DFT results

triclinic Ba4PRh (P-1) by DFT-PBEsol → mean density of states in a window of roughly ±0.4 eV centred on E_F 0.692 states/eV per atom
TaNb2VN4 (P-6m2) by r2SCAN+rVV10 → mean density of states in a window of roughly ±0.4 eV centred on E_F 0.138 states/eV per atom
AlB2-type B2Cr (P6/mmm), Lu substituting for Cr, 1 in 8 by r2SCAN+rVV10 → mean density of states in a window of roughly ±0.4 eV centred on E_F 0.354 states/eV per atom, DOS spin polarization near E_F 58.07 %, net magnetic moment of the simulation cell (spin only) 13.44 Bohr magnetons, largest local magnetic moment (spin contribution) 2.103 Bohr magnetons
2H-NbSe2 by HSE12s → mean density of states in a window of roughly ±0.4 eV centred on E_F 0.633 states/eV per atom
hexagonal B3Ru2 (P6_3/mmc), Sc substituting for Ru, 1 in 16 by optB86b-vdW → mean density of states in a window of roughly ±0.4 eV centred on E_F 0.247 states/eV per atom
trigonal N3Sc2Zr (P-3m1) by DFT (LDA) → mean density of states in a window of roughly ±0.4 eV centred on E_F 0.179 states/eV per atom
LiLaSn2 (Cmcm) by PBEsol+D3(BJ) → mean density of states in a window of roughly ±0.4 eV centred on E_F 0.307 states/eV per atom
tetragonal C2N4Nb3Zr3 (P4mm), neutral missing Zr atom (site 3 of 3), 48-atom cell by DFT-PBEsol → mean density of states in a window of roughly ±0.4 eV centred on E_F 0.324 states/eV per atom
cubic Fe4MoTa (F-43m) by r2SCAN+rVV10 → mean density of states in a window of roughly ±0.4 eV centred on E_F 0.761 states/eV per atom, DOS spin polarization near E_F 10.45 %, largest local magnetic moment (spin contribution) 2.477 Bohr magnetons
cubic AlNbTiW (F-43m), neutral W antisite on the Nb site, 32-atom cell by r2SCAN-L → mean density of states in a window of roughly ±0.4 eV centred on E_F 0.756 states/eV per atom
tetragonal Ba3O7Ru2 (I4/mmm) by MS1 → mean density of states in a window of roughly ±0.4 eV centred on E_F 0.281 states/eV per atom, DOS spin polarization near E_F -77.78 %, largest local magnetic moment (spin contribution) 1.385 Bohr magnetons
TiSn3S2Se6 (Cm) by rVV10 → mean density of states in a window of roughly ±0.4 eV centred on E_F 0.311 states/eV per atom